Relaxed structures from a DFT study of these cases:
- cleavage on the (100) plane of TiAl3 (I4/mmm); D022 structure
- the (100) surface of TiAl3 (I4/mmm); D022 structure, cut between atomic planes 1.91 Å apart, with Ti and Al outermost on both sides

They can include metastable forms, forms that only their symmetry keeps from distorting, and reference structures, such as a clean host or a free molecule. Many lattices were held, and may come from another functional. Learned potentials proposed many of the starting structures, and made any amorphous part.

A slab (24 Al and 8 Ti atoms), relaxed in r2SCAN with the first 12 atoms held:
32
Lattice="3.821 0 0 0 8.5595 0 0 0 27.8" pbc="T T F"
Al 1.911 0 11.982
Al 0 2.14 11.982
Ti 1.911 4.28 11.982
Al 0 6.42 11.982
Ti 0 0 13.892
Al 1.911 2.14 13.892
Al 0 4.28 13.892
Al 1.911 6.42 13.892
Al 1.911 0 15.803
Al 0 2.14 15.803
Ti 1.911 4.28 15.803
Al 0 6.42 15.803
Ti 0 0 6.282
Al 1.911 2.092 6.31
Al 1.911 6.468 6.31
Ti 1.911 4.28 8.127
Al 1.911 0 8.182
Al 0 2.134 8.16
Al 0 6.425 8.16
Al 0 4.28 10.05
Ti 0 0 10.096
Al 1.911 2.138 10.073
Al 1.911 6.422 10.073
Ti 0 0 17.718
Al 1.911 2.135 17.728
Al 0 4.28 17.715
Al 1.911 6.424 17.728
Al 1.911 0 19.568
Al 0 2.134 19.611
Ti 1.911 4.28 19.615
Al 0 6.425 19.611
Al 0 4.28 21.425

A slab (24 Al and 8 Ti atoms), relaxed in r2SCAN with the first 12 atoms held:
32
Lattice="3.821 0 0 0 8.5595 0 0 0 27.8" pbc="T T F"
Al 1.911 0 11.982
Al 0 2.14 11.982
Ti 1.911 4.28 11.982
Al 0 6.42 11.982
Ti 0 0 13.892
Al 1.911 2.14 13.892
Al 0 4.28 13.892
Al 1.911 6.42 13.892
Al 1.911 0 15.803
Al 0 2.14 15.803
Ti 1.911 4.28 15.803
Al 0 6.42 15.803
Al 1.911 6.594 6.346
Ti 0 8.527 6.382
Al 0 2.13 8.126
Ti 1.911 4.241 8.138
Al 1.911 0.089 8.211
Al 0 6.394 8.155
Al 0 4.272 10.042
Al 1.911 2.152 10.075
Al 1.911 6.411 10.074
Ti 0 8.553 10.097
Al 1.911 2.12 17.683
Al 0 4.305 17.696
Ti 0 8.552 17.747
Al 1.911 6.442 17.758
Al 0 2.132 19.528
Ti 1.911 4.28 19.567
Al 0 6.38 19.67
Al 1.911 8.558 19.757
Al 1.911 2.129 21.482
Al 0 3.947 21.458

A slab (24 Al and 8 Ti atoms), relaxed in r2SCAN with the first 8 atoms held:
32
Lattice="3.821 0 0 0 8.5595 0 0 0 25.9" pbc="T T F"
Al 1.911 0 11.982
Al 0 2.14 11.982
Ti 1.911 4.28 11.982
Al 0 6.42 11.982
Ti 0 0 13.892
Al 1.911 2.14 13.892
Al 0 4.28 13.892
Al 1.911 6.42 13.892
Al 1.911 2.119 6.217
Al 1.911 6.439 6.217
Ti 0 8.558 6.239
Al 0 4.29 6.294
Al 1.911 0 8.133
Al 0 2.143 8.129
Al 0 6.418 8.133
Ti 1.911 4.28 8.184
Ti 0 0 10.075
Al 1.911 2.133 10.068
Al 0 4.279 10.069
Al 1.911 6.426 10.069
Al 0 2.147 15.805
Ti 1.911 4.279 15.799
Al 0 6.412 15.806
Al 1.911 8.559 15.805
Ti 0 0 17.69
Al 1.911 2.138 17.741
Al 0 4.28 17.741
Al 1.911 6.423 17.745
Al 1.911 0.011 19.58
Ti 1.911 4.278 19.635
Al 0 2.159 19.657
Al 0 6.399 19.657
